Simulation summary

Ca3Te2Se (P-3m1) by r²SCAN+rVV10 → bulk-to-shear modulus ratio 1.50, longitudinal acoustic velocity 4.49 km/s, transverse elastic wave velocity v_t 2.67 km/s, Debye sound velocity v_D 2.96 km/s, Debye temperature 284 K, glass limit of κ_lat 0.57 W/mK
PdRuLaGe2 (I-4m2) by r2SCAN (remark: metallic, and in good metals electrons carry most of the heat) → bulk-to-shear modulus ratio 1.83, longitudinal acoustic velocity 4.92 km/s, transverse elastic wave velocity v_t 2.77 km/s, Debye sound velocity v_D 3.08 km/s, Debye temperature 343 K, glass limit of κ_lat 0.82 W/mK
CeTl9Te6 (I4/m) by r²SCAN+rVV10 → bulk-to-shear modulus ratio 1.97, longitudinal acoustic velocity 2.43 km/s, transverse elastic wave velocity v_t 1.34 km/s, Debye sound velocity v_D 1.49 km/s, Debye temperature 139 K, glass limit of κ_lat 0.28 W/mK
La2SbO2 (I4/mmm) by r2SCAN (remark: metallic, and in good metals electrons carry most of the heat) → bulk-to-shear modulus ratio 2.08, longitudinal acoustic velocity 4.21 km/s, transverse elastic wave velocity v_t 2.28 km/s, Debye sound velocity v_D 2.55 km/s, Debye temperature 266 K, glass limit of κ_lat 0.60 W/mK